Formula & Symmetry & Method & Formation enthalpy [eV/atom] \\
\hline
CdHgTe2 & Ima2 & rev-vdW-DF2 & -0.34 \\
AlLuO3 & Imma & PBEsol & -3.37 \\